Computed values

trigonal Cd<sub>2</sub>HgS<sub>3</sub> [P3m1]; r2SCAN meta-GGA; D<sub>calc</sub>: 5.638 g/cm^3; mean distance to the closest neighbouring atom: 2.549 Å; lattice parameter a: 4.171 Å; lattice parameter c: 10.20 Å; ⟨d<sub>NN</sub>⟩ (S site, 4-fold coordination): 2.553 Å
hexagonal BP [P6<sub>3</sub>/mmc]; r2SCAN meta-GGA; D<sub>calc</sub>: 3.361 g/cm^3; mean distance to the closest neighbouring atom: 2.177 Å; lattice parameter a: 3.063 Å; lattice parameter c: 5.083 Å; shortest B nearest-neighbor distance: 2.177 Å; vs expt.: BP (sphalerite, F-43m): density = 2.97 g/cm³ (theoretical (X-ray) density)
zincblende BeO, ε<sub>biax</sub> = -3% in the (001) plane; r2SCAN meta-GGA; D<sub>calc</sub>: 3.138 g/cm^3; mean distance to the closest neighbouring atom: 1.627 Å; minimum first-shell distance around Be: 1.627 Å; longest Be–neighbour distance in the first coordination sphere: 1.627 Å; lattice strain Δd/d<sub>0</sub> of the (001) planes: 2.444 %; vs expt.: unstrained BeO (P63mc): density = 3.02 g/cm³ (theoretical density)
tetragonal SnS [I4<sub>1</sub>md]; DFT (PBEsol); D<sub>calc</sub>: 5.252 g/cm^3; mean distance to the closest neighbouring atom: 2.860 Å; lattice parameter a: 3.709 Å; lattice parameter c: 13.86 Å; ⟨d<sub>NN</sub>⟩ (Sn site, 6-fold coordination): 2.898 Å; vs expt.: SnS (Pnma): density = 5.08 g/cm³ (288 to 298 K)
Ga2Al5As5P2 [R3m]; r2SCAN meta-GGA; D<sub>calc</sub>: 3.810 g/cm^3; mean distance to the closest neighbouring atom: 2.417 Å; lattice parameter a: 3.970 Å; lattice parameter c: 68.10 Å; ⟨d<sub>NN</sub>⟩ (P site, 4-fold coordination): 2.400 Å
Sc3Rh3Ge2Si [P-62m]; r2SCAN meta-GGA; D<sub>calc</sub>: 7.082 g/cm^3; mean distance to the closest neighbouring atom: 2.587 Å; lattice parameter a: 6.683 Å; lattice parameter c: 3.740 Å; ⟨d<sub>NN</sub>⟩ (Rh site, 12-fold coordination): 2.817 Å
triclinic RuAs<sub>4</sub> [P-1]; HSE06 hybrid DFT; D<sub>calc</sub>: 7.092 g/cm^3; mean distance to the closest neighbouring atom: 2.410 Å; lattice parameter a: 5.037 Å; lattice parameter b: 7.581 Å; lattice parameter c: 8.046 Å; mean nearest-neighbour (NN) distance of arsenic for a coordination number of 4: 2.456 Å
monoclinic Sn<sub>2</sub>TiSe<sub>6</sub> [C2/m]; rVV10; D<sub>calc</sub>: 5.449 g/cm^3; mean distance to the closest neighbouring atom: 2.682 Å; lattice parameter a: 13.53 Å; lattice parameter b: 3.830 Å; lattice parameter c: 9.131 Å; interaxial angle β in the conventional cell: 102.0 °
tetragonal Ag<sub>2</sub>InBO<sub>4</sub> [I-4]; HSE06 hybrid DFT; D<sub>calc</sub>: 6.742 g/cm^3; mean distance to the closest neighbouring atom: 1.781 Å; lattice parameter a: 4.951 Å; lattice parameter c: 8.145 Å; ⟨d<sub>NN</sub>⟩ (In site, 4-fold coordination): 2.051 Å
La2FeNiO6 [R-3]; DFT (PBEsol); D<sub>calc</sub>: 7.276 g/cm^3; mean distance to the closest neighbouring atom: 2.003 Å; lattice parameter a: 5.448 Å; lattice parameter c: 13.01 Å; ⟨d<sub>NN</sub>⟩ (Fe site, 6-fold coordination): 1.890 Å
rhombohedral K<sub>2</sub>HfI<sub>6</sub> [R-3]; r2SCAN+D3(BJ); D<sub>calc</sub>: 4.564 g/cm^3; mean distance to the closest neighbouring atom: 2.995 Å; lattice parameter a: 8.143 Å; lattice parameter c: 19.35 Å; ⟨d<sub>NN</sub>⟩ (K site, 6-fold coordination): 3.668 Å
cubic RhSb [P2<sub>1</sub>3]; r2SCAN meta-GGA; D<sub>calc</sub>: 10.03 g/cm^3; mean distance to the closest neighbouring atom: 2.720 Å; lattice parameter a: 5.300 Å; ⟨d<sub>NN</sub>⟩ (Sb site, 13-fold coordination): 3.091 Å; vs expt.: RhSb (Pnma): density = 10.27 g/cm³ (X-ray density)
trigonal Sc<sub>2</sub>CH<sub>2</sub> [P-3m1]; r2SCAN+D3(BJ); D<sub>calc</sub>: 3.252 g/cm^3; mean distance to the closest neighbouring atom: 2.143 Å; lattice parameter a: 3.349 Å; lattice parameter c: 5.464 Å; ⟨d<sub>NN</sub>⟩ (H site, 3-fold coordination): 2.122 Å
tetragonal Pd<sub>5</sub>ZnAs [P4/mmm]; r2SCAN meta-GGA; D<sub>calc</sub>: 10.37 g/cm^3; mean distance to the closest neighbouring atom: 2.567 Å; lattice parameter a: 3.959 Å; lattice parameter c: 6.866 Å; ⟨d<sub>NN</sub>⟩ (As site, 8-fold coordination): 2.491 Å
tetragonal Zr<sub>2</sub>PdCu<sub>2</sub> [I4/mmm]; DFT (PBEsol); D<sub>calc</sub>: 8.613 g/cm^3; mean distance to the closest neighbouring atom: 2.682 Å; lattice parameter a: 3.102 Å; lattice parameter c: 16.67 Å; ⟨d<sub>NN</sub>⟩ (Zr site, 14-fold coordination): 2.979 Å
orthorhombic Y<sub>2</sub>InAl [Amm2]; r2SCAN meta-GGA; D<sub>calc</sub>: 4.929 g/cm^3; mean distance to the closest neighbouring atom: 2.966 Å; lattice parameter a: 4.255 Å; lattice parameter b: 4.490 Å; lattice parameter c: 11.27 Å; ⟨d<sub>NN</sub>⟩ (Al site, 9-fold coordination): 3.114 Å
tetragonal Ga<sub>4</sub>P<sub>2</sub>AsSb [P-4m2]; r2SCAN meta-GGA; D<sub>calc</sub>: 4.885 g/cm^3; mean distance to the closest neighbouring atom: 2.430 Å; lattice parameter a: 4.013 Å; lattice parameter c: 11.35 Å; ⟨d<sub>NN</sub>⟩ (Ga site, 4-fold coordination): 2.459 Å
rhombohedral Rb<sub>4</sub>PI [R-3m]; r2SCAN meta-GGA; D<sub>calc</sub>: 2.742 g/cm^3; mean distance to the closest neighbouring atom: 3.429 Å; lattice parameter a: 5.993 Å; lattice parameter c: 29.20 Å; average first-shell bond length around the Rb site: 3.821 Å
BiSb3Ge2O10 [P1]; r2SCAN meta-GGA; D<sub>calc</sub>: 6.207 g/cm^3; mean distance to the closest neighbouring atom: 1.880 Å; lattice parameter a: 5.189 Å; lattice parameter b: 5.525 Å; lattice parameter c: 8.620 Å; mean nearest-neighbour (NN) distance of bismuth for a coordination number of 6: 2.397 Å
tetragonal MnPbSeTe [P4mm]; rVV10 (remark: not the ground state); D<sub>calc</sub>: 6.584 g/cm^3; mean distance to the closest neighbouring atom: 2.782 Å; lattice parameter a: 4.237 Å; lattice parameter c: 6.587 Å; ⟨d<sub>NN</sub>⟩ (Mn site, 5-fold coordination): 2.937 Å
Mg2Ge2P3As [C2]; HSE06 hybrid DFT; D<sub>calc</sub>: 3.313 g/cm^3; mean distance to the closest neighbouring atom: 2.394 Å; lattice parameter a: 12.17 Å; lattice parameter b: 5.792 Å; lattice parameter c: 5.832 Å; interaxial angle β in the conventional cell: 118.1 °
orthorhombic SrGaAlTe<sub>2</sub>S<sub>2</sub> [Pnc2]; r2SCAN meta-GGA; D<sub>calc</sub>: 4.108 g/cm^3; mean distance to the closest neighbouring atom: 2.502 Å; lattice parameter a: 6.282 Å; lattice parameter b: 8.222 Å; lattice parameter c: 7.884 Å; mean nearest-neighbour (NN) distance of tellurium for a coordination number of 2: 2.619 Å
monoclinic Mg<sub>4</sub>GeTe<sub>3</sub>S<sub>2</sub> [Cm]; r2SCAN meta-GGA; D<sub>calc</sub>: 4.297 g/cm^3; mean distance to the closest neighbouring atom: 2.604 Å; lattice parameter a: 12.73 Å; lattice parameter b: 5.732 Å; lattice parameter c: 9.040 Å; interaxial angle β in the conventional cell: 133.7 °
cubic CoNiZnSi [F-43m]; DFT (PBEsol); D<sub>calc</sub>: 8.027 g/cm^3; mean distance to the closest neighbouring atom: 2.421 Å; lattice parameter a: 5.590 Å; ⟨d<sub>NN</sub>⟩ (Si site, 12-fold coordination): 2.545 Å